First-principles data

Task: estimate the DFT-r2SCAN result for monoclinic Br5RbZn2 (space group C2) (remark: doubtful).
Answer: directionally averaged hole effective mass (harmonic mean) 1.430 m_0

Q: What does SCAN give for orthorhombic strontium orthogermanate (space group Ama2)?
A: The electron effective mass is 0.40 m_0.

Q: What does DFT-r2SCAN give for Pt3Mn4 (space group R3) (at 20 GPa) (remark: not the ground state; doubtful)?
A: The cell volume per atom is 13.6 Å^3/atom.

Task: estimate the MACE-MPA-0 (machine-learned potential) result for rhombohedral IrLiO6Sn2 (space group R3).
Answer: E_form -1.53 eV per atom